DFT results

In2Mg [C2/m] by PBEsol → volume per atom 23.6 A^3/atom